Simulation summary

r2SCAN ΔSCF on r2SCAN+rVV10 geometries run on amorphous SiO2 with 4.1 OH groups/nm², N atom (bonded to 2 C and Al, and to Si of the surface) of intact adsorbed Al(NMe2)3, adsorbed at a surface density of 0.69 × 10¹⁴ per cm² (remark: not checked against measurements; one small patch, and a learned potential made the glass; the surface is metastable, as it has a lower form; at best metastable, as a reacted form is lower) finished: N 1s CLS (reference: N bonded to 2 C and Al in gas-phase Al(N(CH3)2)3) = 0.86 eV, initial-state part of the N 1s shift (relative to N bonded to 2 C and Al in gaseous Al(NMe2)3) = 1.58 eV, final-state (screening) part of the N 1s shift (relative to N bonded to 2 C and Al in gaseous Al(NMe2)3) = -0.72 eV
HSE06 ΔSCF on r2SCAN+rVV10 geometries run on β-Si3N4 (0001) facet functionalized with NH2 at 6.0/nm² and NH at 6.0/nm², N atom (in H7HfIN3Si; bonded to 2 H and Hf; accepting an H bond from N; one of 2 alike) of the adsorbed product of the step Hf-N-H* + SiH2I2 → Hf-N-SiH2I* + HI (earlier: HfCl4 binds at N-H and loses Cl as HCl, then NH3 replaces the grafted group's Cl with NH2, releasing HCl (three times)), adsorbed at a surface density of 0.67 × 10¹⁴ per cm² (remark: not checked against measurements; the product may have lower forms) finished: ΔBE(N 1s) vs. gas-phase NH3 (reference N bonded to 3 H) = -4.75 eV